We ran RPBE on r²SCAN geometries on dissolved Be in TaN [P-6m2] (rich limits set by the pure elements or spontaneous vacancies, ignoring other compounds) (remark: the same calculation in r2SCAN missed its lab check; may not be converged with the cell's size; this route is in doubt) and found that its Q (V_N mechanism, equilibrium, Ta-rich, from the most stable site) is 5.40 eV and its Q (V_N mechanism, equilibrium, N-rich, from the most stable site) is 11.06 eV.